Computed values

| Crystal | Symmetry | Case | Theory | Result |
|---|---|---|---|---|
| Pd3 Pt2 Y1 | C2/m, No. 12 | - | SG4 | density of states within about 0.4 eV of the Fermi level 0.855 states/eV per atom |
| B4 Y1 | P4/mbm, No. 127 | Ga(B) center (site 1 of 3), 1 in 32 | HSEsol | density of states within about 0.4 eV of the Fermi level 0.102 states/eV per atom |
| TiNi2Si2 | I4/mmm | neutral Ti-on-Si antisite, 25-atom cell | GGA-PBEsol | density of states within about 0.4 eV of the Fermi level 0.687 states/eV per atom |
| Ta2TiC3 | Pmmm | neutral Ta-on-Ti antisite, 48-atom cell | HSE | density of states within about 0.4 eV of the Fermi level 0.262 states/eV per atom |
| Hg2 La1 Zn1 | Fm-3m, No. 225 | Sn(Zn) center, 1 in 8 | GGA-PBEsol | density of states within about 0.4 eV of the Fermi level 0.435 states/eV per atom |
| Zr3B4 | Immm | - | HSE | density of states within about 0.4 eV of the Fermi level 0.348 states/eV per atom |
| Cu1 Ir4 | I4/m, No. 87 | Ag(Ir) center, 6.25% Ag | rMS-RPBEl | density of states within about 0.4 eV of the Fermi level 0.910 states/eV per atom |
| Sc4BiAs2 | P21/m | - | r2SCAN+SOC | density of states within about 0.4 eV of the Fermi level 0.585 states/eV per atom |
| Co3 Cu5 Ni6 | Cm, No. 8 | - | r²SCAN | density of states within about 0.4 eV of the Fermi level 0.896 states/eV per atom; spin polarisation near the Fermi level -64.38 %; largest spin moment on one atom 1.980 μB |
| Na3B20 | Cmmm | - | v2-sregTM | density of states within about 0.4 eV of the Fermi level 0.088 states/eV per atom |
| Cu5 Pt3 | R-3m, No. 166 | neutral Pt(Cu) center (site 2 of 3), 32-atom cell | GGA-PBEsol | density of states within about 0.4 eV of the Fermi level 0.477 states/eV per atom |
| Y2Pt3AuAl4 | P-4m2 | neutral Al vacancy (site 1 of 3), 30-atom cell | HSE | density of states within about 0.4 eV of the Fermi level 0.461 states/eV per atom |
| Ca2 Mg1 Ni2 O6 | Amm2, No. 38 | - | r²SCAN | density of states within about 0.4 eV of the Fermi level 0.237 states/eV per atom; spin polarisation near the Fermi level 52.23 %; largest spin moment on one atom 0.916 μB |
| Al2 Mo5 Ti1 | P-4m2, No. 115 | Si(Al) center, 1 in 8 | r²SCAN | density of states within about 0.4 eV of the Fermi level 0.545 states/eV per atom |
| Pu1 Si1 | Pnma, No. 62 | Ge(Si) center, 25% Ge | rMS-RPBEl | density of states within about 0.4 eV of the Fermi level 2.588 states/eV per atom; spin polarisation near the Fermi level 88.80 %; net spin moment of the cell 23.7 μB; largest spin moment on one atom 5.412 μB |
| As1 Bi1 Ca2 | P4/mmm, No. 123 | neutral Bi(i) center, 32-atom cell | DFT-LDA | density of states within about 0.4 eV of the Fermi level 0.457 states/eV per atom |
| Ag7 Au4 Sb1 | C2/m, No. 12 | - | r²SCAN | density of states within about 0.4 eV of the Fermi level 0.245 states/eV per atom |
| As2 P1 Sb3 Sc6 | C2/m, No. 12 | - | GGA-PBEsol | density of states within about 0.4 eV of the Fermi level 0.249 states/eV per atom; shear modulus (Hill average) 45.72 GPa; Young's modulus (Hill average) 116.0 GPa; highest zone-centre vibration of the computed cell 294.4 cm⁻¹; energy of mixing from Sc2AsSb and Sc2PSb in the R-3m structure 2.032 meV/atom; Poisson's ratio (Hill average) 0.269 |
| C1 Ga2 Ti6 | Fm-3m, No. 225 | Al(Ga) center, 1 in 8 | GGA-PBEsol | density of states within about 0.4 eV of the Fermi level 1.071 states/eV per atom; net spin moment of the cell 7.689 μB; largest spin moment on one atom 0.180 μB |
| Si8 Ta2 Ti1 Zr1 | Pmm2, No. 25 | Pb(Ti) center, 1 in 4 | HSE | density of states within about 0.4 eV of the Fermi level 0.304 states/eV per atom |
| Ba3 Bi4 Li4 | C2/m, No. 12 | neutral Li(i) center, 33-atom cell | HISS | density of states within about 0.4 eV of the Fermi level 0.065 states/eV per atom |
| Au2Ag2SnBi | I4mm | neutral Bi vacancy, 30-atom cell | HSE | density of states within about 0.4 eV of the Fermi level 0.306 states/eV per atom |
| In3 Rh2 Ti3 | P-62m, No. 189 | neutral Ti(In) center, 24-atom cell | HSE12s | density of states within about 0.4 eV of the Fermi level 0.516 states/eV per atom |
| N4 Y1 Zr3 | Pm-3m, No. 221 | neutral v(Y) center, 32-atom cell | GGA-PBEsol | density of states within about 0.4 eV of the Fermi level 0.246 states/eV per atom |